First-principles data

compound; space group; theory; atomic volume [Å3/atom]
Hg₂Pb₂SSe₃; R3m; DFT-PBEsol; 32
CeBiTe; P4/nmm; PET-OMat-S (machine-learned potential); 32
NiRu₅Si₆; C2/m; DFT-PBEsol; 12
W₂TaHfC₄; C2/m; DFT-PBEsol; 11